First-principles data

Calculations on beta-quartz GeO2 with PBE yield a formation energy of -1.33 eV/atom. In experiments on GeO2 (phase not stated), the formation enthalpy is -538 kJ/mol (298 K).

Calculations on GeSi6C7 (space group R3m) with PBE yield a mean electron effective mass of 0.45 m_e.

Calculations on ZrPbO2Br2 (space group P4mm) with PBE+D3(BJ) yield a formation energy of -2.03 eV/atom.

Calculations on LuScO3 (space group C2/m) with PBE yield a mean distance from the Sc site to its 6 nearest neighbours of 2.179 Å.